Ag4 Ca1 Sb2 (R-3m)
functional: r²SCAN
elastic stiffness constant C33: 79.56 GPa
elastic stiffness constant C44: 11.30 GPa
isotropic Poisson ratio (VRH): 0.379
polycrystalline longitudinal sound velocity: 3.268 km/s
transverse sound velocity v_t of the polycrystalline aggregate: 1.442 km/s
Debye temperature from elastic wave velocities: 172.0 K

L21 MnCo2Sn, +3.38% [110]/[001] shear strain
functional: mBEEF
electronic DOS in a window of about ±0.2 eV centered on the Fermi energy: 0.526 states/eV per atom
mean Fermi speed: 4.230 10⁵ m/s
near-E_F spin polarization: 1.36 %
maximum local spin moment: 3.520 Bohr magnetons
expt.: unstrained MnCo2Sn (L2_1, Fm-3m): ordered moment 4 μB (for Mn)

In1 Rh1 V1 (P4/nmm)
functional: r²SCAN
remark: doubtful
electronic DOS in a window of about ±0.4 eV centered on the Fermi energy: 0.708 states/eV per atom

HfTiSe2Te2 (Pm)
functional: HSE06+D3(BJ)
volume per atom: 24.2 Å^3/atom

ordered Mg0.5Cd0.25Zn0.25Se (Cm)
functional: r2SCAN+D3(BJ)-ATM
direction-averaged hole mass m_h (harmonic mean): 0.456 m0

La1 Nb1 O6 Pb2 (I4/m)
functional: GGA-PBEsol
frequency of the lowest Γ-point optical mode (negative values denote imaginary frequencies): -135.5 cm-1
⟨ε_∞⟩: 7.036
direction-averaged n(0): 2.652

Mo1 S3 Sn1 Te1 (P3m1)
functional: rev-vdW-DF2
frequency of the lowest Γ-point optical mode (negative values denote imaginary frequencies): 21.99 cm-1

ZnSiF6 (R-3)
functional: r²SCAN
volume per atom: 11.0 Å^3/atom

ordered Cs0.5Na0.5MgSb (P-3m1)
functional: HSE
elastic stiffness constant C13: 9.42 GPa
elastic stiffness constant C33: 35.87 GPa
elastic stiffness constant C44: 12.77 GPa
isotropic Poisson ratio (VRH): 0.232
polycrystalline longitudinal sound velocity: 3.439 km/s
transverse sound velocity v_t of the polycrystalline aggregate: 2.030 km/s

B-type scandium oxide, under uniaxial strain of +0.75% in the [001] direction
functional: r2SCAN+rVV10
strain energy: 0.610 meV per atom
stress along the uniaxial loading direction (positive for tension): 2.376 GPa

Au1 In1 Li1 Sc1 (F-43m)
functional: GGA-PBEsol
remark: doubtful: the gap is so narrow that the bands may be inverted
CBM effective mass: 0.71 m0

Ba2 O6 Ru1 Zn1 (Fm-3m)
functional: r²SCAN
remark: not the ground state
electronic DOS in a window of about ±0.2 eV centered on the Fermi energy: 0.500 states/eV per atom
near-E_F spin polarization: 100 %
maximum local spin moment: 1.189 Bohr magnetons

Cl3 Na1 Zn1 (Cmc21)
functional: HSE06+D3(BJ)
formation energy from the elements: -1.64 eV atom⁻¹

In2Ga2AlN5 (I-4m2)
functional: r²SCAN
remark: without LO-TO splitting
ω_max(Γ): 721 cm-1

B1 C1 Sc6 Sn2 (Fm-3m)
functional: r²SCAN
polycrystalline longitudinal sound velocity: 6.740 km/s
transverse sound velocity v_t of the polycrystalline aggregate: 4.241 km/s
Debye temperature from elastic wave velocities: 517.8 K

As1 Ca4 Ge1 (P4/mmm), using the Ca4SnAs cell parameters
functional: HSE
electronic DOS in a window of about ±0.2 eV centered on the Fermi energy: 0.396 states/eV per atom

Ba2Ni3Ga (Pmm2)
functional: r²SCAN
Debye temperature from elastic wave velocities: 217.1 K

Co6Zn3Si2Ge (Cmmm), +1% biaxial strain in the (001) plane
functional: GGA-PBEsol
volume per atom: 11.0 Å^3/atom

B1 In1 N1 P1 (P3m1), at 5 GPa
functional: HSE
relative volume variation: -3.222 %

Mn3Co4Ge (I4/mmm), +1.6% biaxial strain in the (100) plane, other dimensions held
functional: HSE
total magnetic moment per atom: 2.26 μB/atom

cubic MgTi2O4
functional: r2SCAN-L
volume per atom: 10.8 Å^3/atom

ordered Ba0.2Sr0.2Ca0.6Te (Cm)
functional: r²SCAN
frequency of the lowest Γ-point optical mode (negative values denote imaginary frequencies): 54.74 cm-1

Nb3 Ta4 V1 (P4/mmm)
functional: HSE
remark: doubtful: it includes the strain energy of another functional's geometry
formation energy from the elements: 0.02 eV atom⁻¹

O6 Pb1 S1 W1 (P3)
functional: SevenNet-0 (machine-learned potential)
shear modulus (VRH average): 11.63 GPa
E_Hill: 31.72 GPa
elastic stiffness constant C11: 74.28 GPa
elastic stiffness constant C12: 53.67 GPa
elastic stiffness constant C13: 24.34 GPa
elastic stiffness constant C33: 37.33 GPa

Ir1 Y1 Zn1 (Cmcm)
functional: r2SCAN+SOC
calculated band-gap energy: 0.00 eV

Ge1 Sc2 Te4 (R3m)
functional: rVV10
volume per atom: 30.5 Å^3/atom

Au4 Sc1 Zn1 (Cmmm)
functional: GGA-PBEsol
electronic DOS in a window of about ±0.2 eV centered on the Fermi energy: 0.465 states/eV per atom
free-carrier plasma energy averaged over all directions: 5.662 eV
ρ × λ (directional average): 11.29 10⁻¹⁶ Ω m²

1T-SnSe2 (P-3m1), +4.5% uniaxial strain along [11-20]
functional: revM11
calculated minimum vertical band gap: 5.512 eV
expt.: unstrained SnSe2 (CdI2 type (C6), P-3m1): smallest direct gap 1.62 eV (direct transition, optical absorption)

AlSn3C3N (Pm)
functional: LDA
remark: doubtful: it includes the strain energy of another functional's geometry
formation energy from the elements: 0.31 eV atom⁻¹

ordered Cd0.75Zn0.25S0.5Te0.5 (P3m1), at 6 GPa
functional: PET-MAD-S 1.6 (machine-learned potential)
remark: without LO-TO splitting
ω_max(Γ): 339 cm-1

As2 Ga2 In5 P5 (R3m), (0001)-plane biaxial strain: -1.5%
functional: HSE
calculated minimum vertical band gap: 0.950 eV
strain energy: 5.360 meV per atom
average in-plane stress (tensile positive): -2.344 GPa

Zr5Si (Cmmm)
functional: r2SCAN+SOC
electronic DOS in a window of about ±0.2 eV centered on the Fermi energy: 1.257 states/eV per atom